Computed values

According to PBE+D3(BJ), PtAsBr (P3m1) has an enthalpy of formation of -0.32 eV/atom.
According to DFT (PBEsol), a (11-20)-oriented surface of BeZnS<sub>2</sub> (R3m) (slab thickness = 5.4 Å) has an electron affinity (EA) of 4.02 eV.
At the DFT (r2SCAN) level, As incorporated on the Se sublattice in a sheet of FeSe (As doping level: 25%) shows a spin polarization around the Fermi energy of 22.71 %.
According to PBE+D3(BJ), a 2D form of BiSbSe<sub>2</sub>Te (R3m) (1L) (remark: doubtful) has an electron affinity (EA) of 4.23 eV.
According to DFT (r2SCAN), Ge<sub>3</sub>Si<sub>2</sub>C (Cm) has a N(E) within ~0.2 eV of E<sub>F</sub> of 0.073 states/eV per atom.
According to PBE+D3(BJ), VSnSe<sub>4</sub> (P2/m) has a length of lattice vector a of 5.684 angstrom, a b-axis length of 3.559 angstrom, a unit-cell edge length c of 6.646 angstrom, a volumetric mass density of 5.999 g/cm3, a mean nearest-neighbour distance of 2.539 angstrom and a conventional unit-cell parameter β of 91.74 degrees.
According to DFT-LDA, B substituting for C in Si3C2Ge (I-4m2) (1 in 10) has a N(E) within ~0.4 eV of E<sub>F</sub> of 0.176 states/eV per atom.
According to DFT (PBE), Cd incorporated on the Al sublattice in AlB<sub>2</sub> (P6/mmm) (1/8 substitution) has a N(E) within ~0.4 eV of E<sub>F</sub> of 0.140 states/eV per atom.